According to LAK on r2SCAN geometries, a Zn atom (bonded to 4 O; 3.82 Å from the defect) at interstitial H (charge -1; as a hydroxyl; nearest metals Ga at 2.4 Å, Zn at 2.5 Å, Zn at 2.5 Å, Zn at 2.7 Å and Zn at 2.7 Å) in amorphous Ga-Zn oxide (Ga:Zn = 1:2) (remark: such values missed their lab check; a learned potential made the glass; metals trap two of the electrons, and in HSE06 such forms are almost never as stable as charge +1; includes a lasting rearrangement of the glass) has a ⁶⁷Zn quadrupolar coupling constant C_Q of -16.6 MHz.
At the RPBE//r2SCAN+rVV10 level, the reaction Al* + NMe3(g) → Al(NMe3)* at a top Al atom (originally bonded to 6 F) on α-AlF3(01-12) at its sixfold site (1.92 nm² cell) (remark: not checked against measurements; a state may be metastable) shows a reaction energy of the ligand's uptake of -0.35 eV.
According to r2SCAN+rVV10, an M-phase (P21/c) ZrO2 (-111) film with 6 layers of metal ions and vacuum on both sides (with 2 H2O taken up on each face, doped with 1 Sr for Zr and 1 O vacancy per 44 Å² cell, dopants in the second cation layer) (remark: not checked against measurements) has an energy of solution of rock-salt SrO with formation of monoclinic ZrO2 of 1.303 eV per Sr.
According to r2SCAN meta-GGA, Hf0.25Zr0.75O2 (polar orthorhombic Pca2₁) doped with Ba on 6.25% of the cation sublattice and charge-balanced by vacancies on 3.12% of O sites (stress-free, one quasi-random Zr23Hf7Ba2O62 cell, uniform polarization reversal with oxygen crossing the cation planes, through Pbcm) (remark: not checked against measurements) has a ΔE_sw (switching barrier) of 127.2 meV per formula unit, an end-point energy difference of the switching path (final minus initial) at fixed dopant arrangement of 0.6 meV per formula unit and a P_sp (half the switching charge along c) of 61.4 μC/cm2.